Simulation summary

wurtzite aluminum nitride in P6_3mc, zirconium–hydrogen defect pair (Zr_Al–H_i), charge -1, spin 1/2, about Cs symmetry, nucleus: Al with 4 N at 1.81 to 1.90 Å, 3.23 Å from the atom with the most spin, mean of 2 alike / DD-PBE0 on HSE06 geometries (remark: the sign means little, as η is near 1) / ²⁷Al quadrupolar coupling constant: 3.78 MHz